Computed values

According to LDA, SrLa2HfO6 (space group No. 14) has a directionally averaged hole effective mass (harmonic mean) of 2.021 m0.